| Crystal | Space group | System | Method | Remark | Result |
|---|---|---|---|---|---|
| Li3Nb3Fe2OsSn3 | Imm2 | - | DFT-PBEsol | - | transverse sound velocity vt of the polycrystalline aggregate 2.968 km s⁻¹; Debye characteristic temperature from elastic data 403.2 K |
| CsRbOsO4 | I-4 | - | MACE-MPA-0 (machine-learned potential) | - | lowest zone-centre optic mode frequency (negative when imaginary) 55.03 1/cm |
| MgPb3O4 | P-43m, cubic | - | GAM | doubtful: the cell is unstable against strain in DFT | single-crystal elastic constant C11 82.33 GPa; single-crystal elastic constant C12 59.29 GPa; single-crystal elastic constant C44 -24.27 GPa |
| Si3GeO8 | P1 | - | DFT-PBEsol | - | E_f -2.54 eV/atom |
| InBSb2 | P-4m2, tetragonal | uniaxially strained by +2% along [100] | PET-OMat-S (machine-learned potential) | - | lowest zone-centre optic mode frequency (negative when imaginary) 34.40 1/cm |
| BiAlPAs | R3m, rhombohedral | - | DFT-PBEsol | - | near-Fermi-level density of states (DOS, window half-width ≈ 0.2 eV) 0.294 states/eV per atom |
| Sc6TaNbO2 | Fm-3m | - | DFT-PBEsol | - | near-Fermi-level density of states (DOS, window half-width ≈ 0.4 eV) 1.071 states/eV per atom; Hill-averaged shear modulus GH 56.64 GPa; Hill Young's modulus EH 145.9 GPa; max. Γ phonon freq. (computed cell) 421.1 1/cm; formation energy referenced to the Pm-3m phases of Sc3NbO and Sc3TaO -0.341 meV/atom; polycrystalline Poisson's ratio ν (Hill average) 0.288 |
| Co2CrS4 | P-42m, tetragonal | - | rVV10+SOC | - | net spin moment 0.26 μ_B/atom |